interstitial H near the interface of SiO2 on the polar faces of 4H-SiC, 2.0 Å into the amorphous SiO2 from interface 2, the C face, (000-1), of 4H-SiC against SiO2, bonded to 1 O at charge +1, bonded to 1 C at charge -1; HISS (remark: one site in one model; shallow levels aren't counted; the H stays a proton, with its electrons on the stack's own atoms; its depth differs with its charge); stable charge with the Fermi level at the VBM of 4H-SiC 1 e; stable charge with the Fermi level at the CBM of 4H-SiC -1 e